| formula | space group | case | functional | remark | N↑ − N↓ in the atom's Voronoi cell [electrons] |
|---|---|---|---|---|---|
| diamond cubic Si | - | Au substitutional next to a N substitutional (AuSi–NSi), charge +1, spin 1/2, about C1 symmetry, nucleus: Si with 4 Si at 2.32 to 2.36 Å, 6.09 Å from the atom with the most spin | r2SCAN on HSE06 geometries | - | 0.038 |
| 4H-SiC | - | substitutional Zn impurity at the Si site (ZnSi), 4H polytype, charge -1, spin 1/2, on the hexagonal site of Si, about Cs symmetry, nucleus: Si with 4 C at 1.85 to 1.89 Å, 1.85 Å from the atom with the most spin | r2SCAN on HSE06 geometries | - | 0.001 |
| beta-Si3N4 | P63/m | P on Si's site next to P on Si's site, charge -1, spin 1/2, about C1 symmetry, nucleus: P with 4 N at 1.54 to 1.70 Å, part of the defect, 4.57 Å from the atom with the most spin | PBEsol on HSE06 geometries | this charge is never the stable one | 0.000 |
| baddeleyite-type HfO2 | - | substitutional Ti impurity at the Hf site next to an O monovacancy (TiHf–VO), charge -1, spin 1/2, on the O site with 3 Hf at a mean 2.08 Å, about C1 symmetry, nucleus: Ti with 6 O at 2.04 to 2.41 Å, part of the defect and with the most spin | PBEsol on HSE06 geometries | - | 0.870 |
| zircon-type HfSiO4 | - | substitutional N impurity at the O site next to H at an interstitial site (N_O–H_i), charge +1, spin 1/2, about C1 symmetry, nucleus: Hf with 7 O at 2.04 to 2.30 Å, 1 N at 2.23 Å and 1 H at 2.55 Å, 2.23 Å from the atom with the most spin | PBEsol on HSE06 geometries | this charge is never the stable one | -0.008 |
| quartz (SiO2) | P3221 | substitutional C impurity at the O site next to F at an interstitial site (C_O–F_i), charge 0, spin 1/2, about C1 symmetry, nucleus: C with 1 F at 1.36 Å and 2 Si at 1.82 Å, part of the defect and with the most spin | r2SCAN on HSE06 geometries | - | 0.763 |